{"formula": "CeSn", "sg": "P6₃/mmc", "case": "(101̄0) facet, 3.8 Å film", "xc": "r²SCAN", "work function [eV]": 3.87}
{"formula": "TaNb₂Co₉", "sg": "R3̄m", "xc": "PBEsol+DMFT", "maximum long-time d-shell magnetic moment in the paramagnetic phase [μB]": 0.244, "maximum instantaneous local moment of a d shell [μB]": 1.733, "mass enhancement m*/m": 1.506}
{"formula": "ScTi₂N₂", "sg": "Immm", "xc": "vdW-DF2", "density of electronic states g(E) within roughly 0.2 eV on either side of the Fermi level [states/eV per atom]": 0.580}
{"formula": "YZnPS", "sg": "R3̄m", "case": "two-dimensional crystal, 1 layer", "xc": "HSE06+D3", "mean nearest-neighbour distance [angstrom]": 2.517, "thickness between the outermost atoms [angstrom]": 9.467, "lattice parameter a [angstrom]": 4.009}
{"formula": "YMn2B2", "sg": "I4/mmm", "case": "Al substituting for B, 1 in 10", "xc": "r2SCAN+rVV10", "energy of substitution [eV]": 1.25}
{"formula": "ordered Sn₀.₂₅Ge₀.₇₅", "sg": "R3̄m", "case": "Si on the Sn site (SiSn), 1 in 8", "xc": "optB88-vdW", "remark": "doubtful: it includes the strain energy of another functional's geometry", "energy of substitution [eV]": 0.09}
{"formula": "La₃AuAl₃Si₂", "sg": "P6̄2m", "case": "(101̄0) facet, 12.5 Å film", "xc": "r²SCAN", "density of electronic states g(E) within roughly 0.2 eV on either side of the Fermi level [states/eV per atom]": 0.376}
{"formula": "HfPdZn₄", "sg": "P4/mmm", "case": "neutral Pd-on-Zn antisite defect (PdZn) (8-fold site), 24-atom cell, from the pure elements", "xc": "BEEF-vdW", "remark": "doubtful: it includes the strain energy of another functional's geometry", "formation enthalpy [eV]": -0.37}
{"formula": "Ta₂NbWC₄", "sg": "R3m", "case": "(112̄0) facet, 7.8 Å film", "xc": "HSE06", "calculated band gap [eV]": 0.00}
{"formula": "RuPt2Al4", "sg": "R-3m", "case": "(0001) surface, 13.7 Å film", "xc": "HSE12s+SOC", "density of electronic states g(E) within roughly 0.2 eV on either side of the Fermi level [states/eV per atom]": 0.330}
{"formula": "Zr₃S₄Te₂", "sg": "P3m1", "case": "neutral Zr vacancy defect (VZr) (site 2 of 3), 36-atom cell", "xc": "TM", "remark": "doubtful: the cell, or its vacuum, may be too small for this result", "density of electronic states g(E) within roughly 0.4 eV on either side of the Fermi level [states/eV per atom]": 0.246}
{"formula": "RuPt", "sg": "P6̄m2", "case": "(112̄0) facet, 8.2 Å film", "xc": "rMS-RPBEl", "work function [eV]": 4.82}
{"formula": "In2Ga3As3Sb2", "sg": "Imm2", "case": "(100) surface, 4.2 Å film", "xc": "PET-OMat-S+D3(BJ) (machine-learned potential)", "γ_surf [J/m^2]": 0.54}
{"formula": "Mn₅Ga₆", "sg": "Immm", "case": "(001) facet, 11.8 Å film", "xc": "HSE06", "density of electronic states g(E) within roughly 0.2 eV on either side of the Fermi level [states/eV per atom]": 0.344, "DOS spin polarization near E_F [%]": -27.17, "maximum local spin moment [μB]": 4.253}
{"formula": "Sc₅ZrAu₄", "sg": "P4/mmm", "case": "(110) facet, 7.0 Å film", "xc": "HISS", "remark": "doubtful: it includes the strain energy of another functional's geometry", "γ_surf [J/m^2]": 1.28}
{"formula": "BiGaSnTe", "sg": "R3m", "xc": "LDA (VWN)", "density of electronic states g(E) within roughly 0.2 eV on either side of the Fermi level [states/eV per atom]": 0.123}
{"formula": "Hf₄TiN₄", "sg": "I4/m", "case": "(001) facet, 4.5 Å film", "xc": "TM", "remark": "doubtful: it includes the strain energy of another functional's geometry", "γ_surf [J/m^2]": 1.93}
{"formula": "SrAuCuGe2", "sg": "I-4m2", "case": "(100) surface, 4.3 Å film", "xc": "HSEsol", "work function [eV]": 3.68}
{"formula": "Mg3Y3PtSi2", "sg": "P-62m", "case": "(10-10) surface, 12.4 Å film", "xc": "LDA", "work function [eV]": 2.68}
{"formula": "Nb₂Co₃Cu", "sg": "Ama2", "case": "(010) facet, 8.2 Å film", "xc": "r²SCAN", "work function [eV]": 4.15}
{"formula": "CaThBr₆", "sg": "Pmma", "xc": "HSE06+D3(BJ)", "calculated band gap [eV]": 3.25}
{"formula": "RbVBr3", "sg": "P63/mmc", "case": "(10-10) surface, 6.3 Å film", "xc": "r²SCAN", "ionization potential (IP) [eV]": 3.48}
{"formula": "SiP", "sg": "R-3m", "case": "sheet, 1 layer", "xc": "r2SCAN+D3(BJ)", "cleavage energy E_cl [J/m^2]": 0.32}
{"formula": "Sc₂C", "sg": "P3̄m1", "xc": "HSEsol", "density of electronic states g(E) within roughly 0.2 eV on either side of the Fermi level [states/eV per atom]": 0.562, "mean Fermi speed [10⁵ m/s]": 2.731}